Simulation summary

MACE-MPA-0+D3(BJ) (machine-learned potential) run on C3H3BrN2Se3 in P21/m (remark: doubtful: it relaxed to a cell whose proportions differ from the given one's by over 8%) finished: Voigt–Reuss–Hill shear modulus = 4.93 GPa, VRH-averaged elastic modulus E = 13.11 GPa, Poisson's ratio (Hill) = 0.330
PET-OMat-S (machine-learned potential) run on Sr2PdPtAu2Al4 in Amm2 finished: Voigt–Reuss–Hill shear modulus = 25.07 GPa, VRH-averaged elastic modulus E = 67.28 GPa, Poisson's ratio (Hill) = 0.342, isotropic aggregate V_P = 3.691 km/s, transverse acoustic velocity v_T in polycrystalline form = 1.809 km/s, θ_D from elastic constants = 218.5 K
MACE-MPA-0 (machine-learned potential) run on Cd2SnGeBi4 in Ama2 finished: Voigt–Reuss–Hill shear modulus = 4.76 GPa, VRH-averaged elastic modulus E = 13.58 GPa, Poisson's ratio (Hill) = 0.428, isotropic aggregate V_P = 2.340 km/s, transverse acoustic velocity v_T in polycrystalline form = 0.831 km/s, θ_D from elastic constants = 83.81 K
HSE06 run on Ca6IrO in P-31m finished: Voigt–Reuss–Hill shear modulus = 8.26 GPa, VRH-averaged elastic modulus E = 22.08 GPa, elastic constant C11 = 39.04 GPa, elastic constant C12 = 11.21 GPa, elastic constant C13 = 7.52 GPa, elastic constant C33 = 79.60 GPa